Calculated properties

## MgVMo3N6 in P6322
GGA-PBEsol results
formation energy: -0.85 eV per atom

## Ba2PtSiO6 in C2/c
r²SCAN results
formation energy: -2.33 eV per atom